When a Zn atom (bonded to 4 O; 3.60 Å from the defect) at interstitial H (charge -1; as a hydroxyl; nearest metals Zn at 2.3 Å, Zn at 2.5 Å, Ga at 2.6 Å, Ga at 2.6 Å and Zn at 2.7 Å) in amorphous In-Ga-Zn oxide (In:Ga:Zn = 1:3:6) is calculated with HSE06 on r²SCAN geometries (remark: such values missed their lab check; a learned potential made the glass; it may ionize in a larger cell; metals trap two of the electrons, and in HSE06 such forms are almost never as stable as charge +1), the nuclear quadrupole coupling constant C_Q of ⁶⁷Zn is -26.5 MHz.
We ran r2SCAN on a Zn atom (bonded to 4 O at 1.96 to 2.07 Å) in amorphous Ga-Zn-O with Ga:Zn = 1:1 (non-defective cell, melt-quench realization 4) (remark: such values missed their lab check; a learned potential made the glass) and found that its nuclear quadrupole coupling constant C_Q of ⁶⁷Zn is 21.2 MHz and its quadrupole asymmetry parameter η is 0.09.
When a Zn atom (neighbours O at 1.80, 1.86 and 2.05 Å; nearest metal Zn at 3.01 Å; 2.32 Å from the defect) at an O vacancy (charge +2; the missing O was bonded to 1 In and 3 Zn; nearest metals Zn at 2.3 Å, Zn at 2.3 Å, Zn at 2.5 Å, In at 2.5 Å and Zn at 3.1 Å) in amorphous In-Zn-O with In:Zn = 1:3 is calculated with HSE06 on r²SCAN geometries (remark: such values missed their lab check; a learned potential made the glass; includes a lasting rearrangement of the glass; the sign means little, as η is near 1), the nuclear quadrupole coupling constant C_Q of ⁶⁷Zn is -51.0 MHz and the quadrupole asymmetry parameter η is 0.99.
When a Zn atom (bonded to 3 O; to 4 O without the defect; 2.61 Å from the defect) at an O vacancy holding one H (charge +1; as H on metal; the missing O was bonded to 2 Ga and 1 Zn; nearest metals Ga at 1.9 Å, Ga at 2.0 Å, Zn at 2.6 Å, Zn at 3.0 Å and Zn at 3.4 Å) in amorphous Ga-Zn-O with Ga:Zn = 1:5 is calculated with LAK on r²SCAN geometries (remark: such values missed their lab check; a learned potential made the glass), the nuclear quadrupole coupling constant C_Q of ⁶⁷Zn is 49.0 MHz.
When a Zn atom (bonded to 4 O at 1.88 to 2.09 Å) in non-crystalline In–Ga–Zn oxide with [In]:[Ga]:[Zn] = 1:4:1 (non-defective cell, melt-quench realization 4) is calculated with HSE06 on r²SCAN geometries (remark: such values missed their lab check; a learned potential made the glass), the nuclear quadrupole coupling constant C_Q of ⁶⁷Zn is -25.8 MHz.
When a Zn atom (bonded to 4 O and 1 H; to 4 O without the defect; 1.75 Å from the defect) at interstitial H (charge -1; as H on metal; nearest metals Zn at 1.5 Å, Zn at 1.8 Å, Zn at 1.9 Å, Zn at 2.9 Å and Zn at 3.4 Å) in non-crystalline In–Ga–Zn oxide with [In]:[Ga]:[Zn] = 2:1:3 is calculated with HSE06 on r²SCAN geometries (remark: such values missed their lab check; a learned potential made the glass; usually not the lowest form at this charge; includes a lasting rearrangement of the glass), the nuclear quadrupole coupling constant C_Q of ⁶⁷Zn is 22.1 MHz.
We ran LAK on r²SCAN geometries on a Zn atom (bonded to 4 O; 2.73 Å from the defect) at an O vacancy (charge 0; the missing O was bonded to 1 In and 3 Zn; nearest metals Zn at 1.7 Å, Zn at 1.8 Å, In at 2.2 Å, Zn at 2.7 Å and In at 3.0 Å) in amorphous In-Zn-O with In:Zn = 1:2 (remark: such values missed their lab check; a learned potential made the glass; it may ionize in a larger cell; includes a lasting rearrangement of the glass) and found that its nuclear quadrupole coupling constant C_Q of ⁶⁷Zn is 20.9 MHz.
When a Zn atom (bonded to 4 O; 2.53 Å from the defect) at interstitial H (charge +1; as a hydroxyl; nearest metals Ga at 2.4 Å, Zn at 2.4 Å, Zn at 2.5 Å, Zn at 2.9 Å and Zn at 3.0 Å) in amorphous Ga-Zn-O with Ga:Zn = 1:2 is calculated with r2SCAN (remark: such values missed their lab check; a learned potential made the glass; includes a lasting rearrangement of the glass), the nuclear quadrupole coupling constant C_Q of ⁶⁷Zn is 23.1 MHz and the quadrupole asymmetry parameter η is 0.53.
When a Zn atom (bonded to 4 O; to 5 O without the defect; 3.62 Å from the defect) at an O vacancy (charge +2; the missing O was bonded to 2 In and 1 Zn; nearest metals In at 1.7 Å, In at 2.4 Å, Zn at 2.8 Å, Ga at 3.1 Å and Zn at 3.5 Å) in non-crystalline In–Ga–Zn oxide with [In]:[Ga]:[Zn] = 2:1:2 is calculated with HSE06 on r²SCAN geometries (remark: such values missed their lab check; a learned potential made the glass), the nuclear quadrupole coupling constant C_Q of ⁶⁷Zn is -22.2 MHz.
We ran HSE06 on r²SCAN geometries on a Zn atom (bonded to 4 O at 1.94 to 2.11 Å) in amorphous Ga-Zn oxide (Ga:Zn = 5:1) (defect-free, quenched sample 4) (remark: such values missed their lab check; a learned potential made the glass) and found that its nuclear quadrupole coupling constant C_Q of ⁶⁷Zn is 23.6 MHz.
When a Zn atom (bonded to 5 O; 3.39 Å from the defect) at an O vacancy (charge +2; the missing O was bonded to 1 In and 2 Zn; nearest metals Zn at 2.0 Å, In at 2.2 Å, Zn at 2.4 Å, Ga at 2.7 Å and Ga at 2.7 Å) in InGaZnO4 in the amorphous state is calculated with HSE06 on r²SCAN geometries (remark: such values missed their lab check; a learned potential made the glass), the nuclear quadrupole coupling constant C_Q of ⁶⁷Zn is 19.9 MHz.
When a Zn atom (bonded to 4 O; 2.72 Å from the defect) at interstitial H (charge -1; as a hydroxyl; nearest metals Zn at 2.4 Å, Zn at 2.4 Å, Zn at 2.4 Å, Zn at 2.6 Å and Zn at 2.7 Å) in amorphous In-Zn-O with In:Zn = 1:5 is calculated with HSE06 on r²SCAN geometries (remark: such values missed their lab check; a learned potential made the glass; metals trap two of the electrons, and in HSE06 such forms are almost never as stable as charge +1; includes a lasting rearrangement of the glass), the nuclear quadrupole coupling constant C_Q of ⁶⁷Zn is 39.0 MHz.